{"formula": "Mo(CO)6 on the OH/H-terminated Si0.5Ge0.5(100) surface (OH on each dimer's Si, H on its Ge, on alternate sides of the row)", "case": "coverage 0.82 per nm², intact", "xc": "r2SCAN+rVV10", "remark": "one random arrangement of the alloy", "net Bader charge of the adsorbate [e]": -0.05, "E_vac(after adsorption) − E_vac(before adsorption) [eV]": 0.07}
{"formula": "Al(N(CH3)2)(Me-amd) adsorbed on Al/Ru-terminated RuAl(110)", "case": "Me-amd: N,N'-dimethylacetamidinate", "xc": "rev-vdW-DF2", "net Bader charge of the adsorbate [e]": 0.69, "ΔΦ upon adsorption (1 adsorbate per 1.77 nm²) [eV]": -0.94, "highest harmonic vibrational frequency of the adsorbate [cm-1]": 3057}
{"formula": "COOH* on Rh(111) at an EtCp precoverage of 1.9 nm⁻²", "case": "1.57 nm² cell", "xc": "rev-vdW-DF2", "net Bader charge of the adsorbate [e]": -0.38, "adsorbate-induced work function change [eV]": 0.17, "highest harmonic vibrational frequency of the adsorbate [cm-1]": 3495}
{"formula": "SiH2I2 adsorbed on Si-terminated NbSi2(10-12) precovered with 3.9 N(CH3)2 per nm²", "case": "1.53 nm² cell", "xc": "rev-vdW-DF2", "remark": "an adsorbed state may be short-lived; it may split as it lands", "net Bader charge of the adsorbate [e]": 0.01, "adsorbate-induced work function change [eV]": 0.11, "highest harmonic vibrational frequency of the adsorbate [cm-1]": 2192}
{"formula": "HCOO/Ru(10-15) precovered with dmbd at a density of 1.2 nm⁻²", "case": "1.69 nm² cell, dmbd: 2,3-dimethylbutadiene", "xc": "rev-vdW-DF2", "net Bader charge of the adsorbate [e]": -0.62, "adsorbate-induced work function change [eV]": -0.06, "highest harmonic vibrational frequency of the adsorbate [cm-1]": 2949}
{"formula": "Ta(NMe2)5 adsorbed on α-cristobalite SiO2(101) with 4.9 F per nm²", "case": "coverage 0.61 per nm², intact", "xc": "r2SCAN+rVV10", "net Bader charge of the adsorbate [e]": 0.05, "E_vac(after adsorption) − E_vac(before adsorption) [eV]": -0.24}
{"formula": "CH4 on fluorinated hexagonal La2O3(0001) exposing 15.0 F per 100 Å²", "case": "coverage 0.83 per nm², intact", "xc": "r2SCAN+rVV10", "remark": "one of several forms of this termination; the surface is metastable, as it has a lower form", "net Bader charge of the adsorbate [e]": 0.02, "E_vac(after adsorption) − E_vac(before adsorption) [eV]": -0.26}
{"formula": "CF2 on the fully Si–F terminated Si(111) surface", "case": "coverage 0.87 per nm², intact", "xc": "r2SCAN+rVV10", "remark": "an idealized termination; at best metastable, as a reacted form is lower in r2SCAN+rVV10", "net Bader charge of the adsorbate [e]": 0.04, "E_vac(after adsorption) − E_vac(before adsorption) [eV]": -0.30}